Calculated properties

| crystal | symmetry | case | experiment | theory | remark | formation energy [eV per atom] |
|---|---|---|---|---|---|---|
| Cs₃Rb₅O₄ | Cm | Cm ordered phase, 42% dissimilar pairs | - | SevenNet-0 (machine-learned potential) | doubtful: it relaxed to a cell whose proportions differ from the given one's by over 8% | -0.99 |
| In₃AlP₂As₂ | C2 | - | - | DFT-LDA | - | -0.29 |
| LaLuTa₂O₈ | P2 | - | - | DFT (PBE) | - | -3.23 |
| Pt₃Cd₃Ga₂ | Pmm2 | - | - | DFT (PBE) | - | -0.24 |
| FeMo₂ | P3̄m1 | P3̄m1 ordered phase, 42% dissimilar pairs | - | PET-OMat-S (machine-learned potential) | - | 0.13 |
| InGaS2 | I4/mcm | started as P4/ncc | - | PET-OMAD-S (machine-learned potential) | doubtful: it includes the strain energy of another functional's geometry | -0.59 |
| Ir3O8 | Cmmm | - | - | r2SCAN meta-GGA | doubtful: it includes the strain energy of another functional's geometry | -0.48 |
| ZrSiC₂ | P3m1 | - | - | DFT (PBEsol) | - | -0.02 |
| AgCuTa2S6 | Cmmm | - | - | optB88-vdW | - | -0.70 |
| Pd2Ni3 | I4/mmm | - | - | SevenNet-0 (machine-learned potential) | doubtful: it relaxed to a cell whose proportions differ from the given one's by over 8% | 0.04 |
| cubic hafnium dioxide | Fm3̄m | - | HfO2 (phase not stated): formation enthalpy = -1120 kJ/mol, or -3.87 eV/atom (298 K) | DFT-LDA | - | -3.90 |
| AuSbAsCl | R3m | - | - | PET-MAD-S 1.6 (machine-learned potential) | - | -0.01 |
| W₃MoS₇Se | P3m1 | - | - | DFT-LDA | doubtful: it includes the strain energy of another functional's geometry | -1.00 |
| CuPt-type Ga₂AsSb | - | - | - | r2SCAN meta-GGA | doubtful: it includes the strain energy of another functional's geometry | -0.30 |
| AuBiTe₂ | P3m1 | - | - | r2SCAN meta-GGA | doubtful: it includes the strain energy of another functional's geometry | 0.04 |
| TaCuBr₂F | Pmmm | - | - | r2SCAN meta-GGA | - | -0.71 |
| TaNb₃As₂P₂ | Cm | - | - | MACE-MPA-0 (machine-learned potential) | - | -0.78 |
| corundum vanadium trioxide | R3̄c | - | formation enthalpy = -1219 kJ/mol (298 K) | DFT (PBEsol) | - | -2.40 |
| La2TiBiO6 | R3 | - | - | DFT (PBE) | doubtful: it includes the strain energy of another functional's geometry | -2.63 |
| Al₃NPAs | P3m1 | - | - | PET-MAD-S 1.6 (machine-learned potential) | - | -0.62 |
| PbGe₃ | C2/m | - | - | DFT (PBEsol) | - | 0.18 |
| In₃Al₂GaN₃As₃ | Cm | - | - | DFT (PBEsol) | - | -0.22 |
| Mo₂SSe₃ | P3̄m1 | P3̄m1 ordered phase, 5% dissimilar pairs | - | PBE+D3(BJ) | - | -0.75 |
| PbZrO3 | P4mm | - | - | SevenNet-l3i5 (machine-learned potential) | - | -2.42 |
| Cr2BiBr2I | Pmm2 | - | - | rev-vdW-DF2 | - | -0.36 |
| TiNbVN₃ | P6̄m2 | P6̄m2 ordered phase, 0% dissimilar pairs | - | DFT (PBEsol) | doubtful: it includes the strain energy of another functional's geometry | -1.37 |
| Ba₄ZrMn₃O₁₂ | R3̄m | - | - | PBE+U | - | -2.83 |
| YZn₅ | P6/mmm | - | - | DFT (PBEsol) | - | -0.32 |
| Li₄Mn₅Sn₃O₁₆ | Cm | - | - | PBE+U | - | -2.08 |
| Li2AgAl | Fm-3m | - | - | DFT (PBE) | - | -0.16 |
| ZrNb₂CN₂ | P3̄m1 | - | - | MACE-MPA-0 (machine-learned potential) | - | -1.09 |
| LiPTe2 | R3m | - | - | PET-MAD-S 1.6 (machine-learned potential) | - | -0.23 |